Simulation summary

Ni at the [11̄0]-tilt Σ3 (112) coherent twin boundary in body-centered cubic Mo, 1.37 solute atoms per nm²
functional: PBEsol
remark: the same calculation in r2SCAN missed its lab check
segregation energy at the most favorable segregation site, referenced to the lowest-energy bulk Mo site (negative means segregation is favorable): -0.41 eV